Computed values

We ran DFT (r2SCAN) on a Ga atom (with a share of the trapped electrons; neighbours O at 1.85, 1.98 and 1.98 Å; nearest metal Ga at 2.53 Å; 1.54 Å from the defect) at an O vacancy with one H 2.0 Å away (charge -1; as H on metal; the missing O was bonded to 3 Ga; the metals nearest to the vacant site are Ga at 1.2 Å, Ga at 1.5 Å, Ga at 2.9 Å, Ga at 3.3 Å and Ga at 3.5 Å) in amorphous Ga-Zn-O with Ga:Zn = 5:1 (remark: such values missed their lab check; a learned potential made the glass; metals trap two of the electrons; includes a lasting rearrangement of the glass) and found that its ⁷¹Ga quadrupole coupling constant (C_Q) is 27.4 MHz and its asymmetry ηQ of the quadrupole coupling tensor is 0.64.
When the gas-phase HfH3Cl···BH3 adduct formed prior to ligand exchange to HfH4 and BH2Cl (2S+1 = 1) is calculated with r2SCAN-D4//ωB97X-D3(BJ) (remark: not checked against measurements), the enthalpy change from the free reactants at 298 K is -253.7 kJ mol⁻¹.
When a complex of a Cl-for-O substitution and a C-for-O substitution (ClO–CO) in baddeleyite (ZrO2) (charge 0, spin 1/2, on the O site with 4 Zr at a mean 2.21 Å and the O site with 3 Zr at a mean 2.09 Å, about C1 symmetry, nucleus: Zr with 6 O at 2.03 to 2.22 Å and 1 Cl at 2.44 Å, 4.71 Å from the atom with the most spin) is calculated with DD-PBE0 on HSE06 geometries (remark: this charge is never the stable one; the isotropic part is numerically unsure by about 3 MHz; the isotropic part lacks core polarization), the isotropic hyperfine parameter a for zirconium-91 is -13.5 MHz.
We ran LC-ωPBE-D3(BJ)/SMD//B3LYP-D4 on Si–O bond cleavage in Si(OH)F2-OSi(OH)3 (SiO2 cluster model) by HO2⁻ in aqueous solution with the anion's O–O bond left intact (3 extra explicit H2O, [etchant] = 1 M, associative pathway) (remark: this method missed its lab check; in ωB97M-V/SMD it lies below a neighboring minimum, so is no barrier from that side) and found that its relative Gibbs energy of TS4 (Si-O bond breaking, 25 °C, separated reactants set to zero) is 6.4 kJ mol⁻¹.
We ran r2SCAN with half a core hole on an O atom (neighbours Ga at 1.87 Å (which has 4 O), Ga at 1.92 Å (4 O), In at 2.33 Å (6 O), In at 2.34 Å (5 O); 2.58 Å from the defect) at an O vacancy (charge +2; the missing O was bonded to 2 In and 2 Ga; nearest metals Ga at 2.2 Å, Ga at 2.3 Å, In at 2.3 Å, In at 2.4 Å and Ga at 3.6 Å) in amorphous In-Ga-O with In:Ga = 3:1 (smeared by 1 eV, energy axis anchored to the peak position measured for ZnO) (remark: not checked against measurements; a learned potential made the glass) and found that its O K-edge XAS peak cross-section (1st of 3 peaks) is 1.16 Mb, its O K-edge XAS intensity at the top of peak 2 of 3 (as a cross section) is 0.86 Mb and its oxygen K-edge X-ray absorption cross section at peak 3 of 3 is 0.45 Mb.
We ran DFT (PBEsol) on the band of the umbrella of CH3 bonded to C (2 modes per cell) at the reacting site before the step ZnEt* → Zn* + Et* (earlier: ZnEt2 dissociates at its bond to Et) on bare Ir(111) (1.0 nm² cell) (remark: not checked against measurements) and found that its IIR per cell (E ⊥ surface) is 2.2 km/mol.
When a Ga atom (bonded to 5 O at 1.89 to 1.97 Å) in amorphous multicomponent oxide with In, Ga and Zn cations in a mole ratio of 1:3:6 (no defects, quench #5) is calculated with LAK on r2SCAN geometries (remark: such values missed their lab check; a learned potential made the glass), the ⁷¹Ga quadrupole coupling constant (C_Q) is -13.4 MHz.
We ran HISS on a non-defective Si–O bond near the interface of amorphous SiO2 on the β-Ga2O3(-201) surface (1.7 Å into the amorphous SiO2 from interface 1, total charge 0, reaction: Si-O + H2 → Si-H + H-O) (remark: one path at one site in one model; the bonds that change differ from those named; an end point may not be fully relaxed; more than one step, with one saddle converged; not checked against measurements) and found that its transition-state energy relative to the isolated neutral site and gas-phase H2 is 1.84 eV.